dried a-SiO2 with strained, exposed Si atoms and 1.4 free OH groups per nm², C atom (in C5H7O2; bonded to O and 2 C; one of 2 alike) of reacted acetylacetone (enol) (split into C5H7O2 (on Si) and H (on O)), coverage 0.69 per nm²; PBEsol ΔSCF on r2SCAN+rVV10 geometries (remark: its lab check passed, but had no case like this; one small patch, and a learned potential made the glass; the surface is metastable, as it has a lower form; other products may be lower; less sure, as electrons probably drifted into a level that the hole pulls down); C 1s XPS binding energy referred to the vacuum level of the surface before adsorption and calibrated to a single measured peak 293.49 eV